HSE06 predicts that an adatom of H on free-standing monolayer MoS2 (2H) under 2% biaxial tension (remark: not checked against measurements) has an E_f(q = 0), H2 gas reference of 1.49 eV.

HSE06 predicts that Ag_W in free-standing monolayer 2H-WSe2 (remark: a lower bound, as the guest's own compounds aren't counted; not checked against measurements) has a formation energy of the neutral defect under W-rich conditions, with μ_Ag referenced to fcc Ag of 5.81 eV and a formation energy of the neutral defect under Se-rich conditions, with μ_Ag referenced to fcc Ag of 3.86 eV.

r2SCAN+rVV10 predicts that vanadium on W's site in free-standing monolayer WS2 (2H) under 2% biaxial compression (remark: a lower bound, as the guest's own compounds aren't counted; not checked against measurements) has an E^f(q = 0) at the W-rich limit, V chemical potential set by bulk bcc V of -0.04 eV and an E^f(q = 0) at the S-rich limit, V chemical potential set by bulk bcc V of -2.54 eV.

HSE06 gives Re substituting for Mo adjacent to V_Se in free-standing monolayer 2H-MoSe2 (remark: a hybrid suits the metal reservoir poorly; a lower bound, as the guest's own compounds aren't counted; not checked against measurements) a formation energy E_f of the neutral defect in the Mo-rich limit, relative to hcp Re of 2.67 eV and a formation energy E_f of the neutral defect in the Se-rich limit, relative to hcp Re of 1.52 eV.

HSE06 gives Pd on Mo's site in free-standing monolayer 2H-MoTe2 (remark: a hybrid suits the metal reservoir poorly; not checked against measurements) a charge-neutral formation energy from face-centered cubic palladium and body-centered cubic molybdenum of 1.85 eV.

rev-vdW-DF2 gives free-standing hexagonal BN monolayer with one B atom replaced by Pb (remark: depends on the cell's size; a lower bound, as the guest's own compounds aren't counted; not checked against measurements) a formation energy of the neutral defect under B-rich conditions, with μ_Pb referenced to fcc Pb of 6.66 eV and a formation energy of the neutral defect under N-rich conditions, with μ_Pb referenced to fcc Pb of 4.11 eV.